First-principles data

PBEsol predicts that BeTl2SiTe4 (space group I-42m) has an isotropic shear modulus μ (Hill approximation) of 16.37 GPa, a Hill Young's modulus E_H of 41.61 GPa, an elastic stiffness coefficient c11 of 43.92 GPa, an elastic stiffness coefficient c12 of 20.56 GPa and an elastic stiffness coefficient c13 of 18.39 GPa.

PBEsol gives tetragonal AlN7Sc6 (space group I4/mmm, #139) an isotropic shear modulus μ (Hill approximation) of 166.1 GPa, a Hill Young's modulus E_H of 396.1 GPa, an elastic stiffness coefficient c11 of 438.0 GPa, an elastic stiffness coefficient c12 of 85.70 GPa and an elastic stiffness coefficient c13 of 115.3 GPa.

PET-OMat-S+D3(BJ) (machine-learned potential) predicts that triclinic Hg2MgSSeTe (space group P1, #1) has an isotropic shear modulus μ (Hill approximation) of 13.11 GPa, a Hill Young's modulus E_H of 35.93 GPa, an energy of mixing ΔE_mix (reference states: MgHg2STe2 and MgHg2SSe2, both in space group Cm) of -10.05 meV atom⁻¹, a Voigt-Reuss-Hill Poisson ratio ν_VRH of 0.371, a longitudinal sound velocity v_l (polycrystalline) of 3.159 km s⁻¹ and a shear sound speed (polycrystalline) of 1.432 km s⁻¹.

PET-MAD-S 1.6 (machine-learned potential) gives tetragonal CuP2Pd7 (space group I4/mmm, #139) an isotropic shear modulus μ (Hill approximation) of 52.62 GPa, a Hill Young's modulus E_H of 141.0 GPa, an elastic stiffness coefficient c11 of 210.0 GPa, an elastic stiffness coefficient c12 of 115.5 GPa, an elastic stiffness coefficient c13 of 113.8 GPa and an elastic stiffness coefficient c33 of 214.8 GPa.